Sc₄NiAg₃ [#123]
functional: r²SCAN
average Bader volume of Sc: 11.8 Å^3
average Bader volume of Ni: 22.7 Å^3
average Bader volume of Ag: 26.8 Å^3

Rb₃Bi₂Cl₆F₃ [#164]
functional: r2SCAN+rVV10
average volume per atom: 27.0 Å^3/atom

monoclinic MnSb₂S₄
functional: r2SCAN+rVV10
compression modulus: 29 GPa

AgF₂ [#64]
functional: r2SCAN shifted to the HSE06 gap
long-wavelength limit of the optical refractive index n_∞: 2.12
clamped-ion dielectric permittivity ε(∞): 4.51
refractive index at a wavelength of 589 nm: 2.47
long-wavelength refractive-index anisotropy: 0.691
birefringence at a wavelength of 589 nm: 1.106
optical absorption edge at 1 μm⁻¹ (direct transitions only): 2.74 eV